DFT results

[rSCAN] NbWS2Te2, Ta substituting for Nb in a sheet, 25% Ta (remark: doubtful): work function = 5.0 eV
[DFT (PBEsol)] TaMoC2 (100) [Imm2], 5.9 Å film: work function = 4.2 eV